Computed values

Compound  Symmetry  Functional  Maximum zone-centre vibrational frequency of the computational cell [cm⁻¹]  Al2SeSBr2–Al2TeSBr2 mixing energy (P-1 endmembers as reference) [meV/atom]
Al4 Br4 S2 Se1 Te1  P1, #1  HSE06+D3  500.7  3.790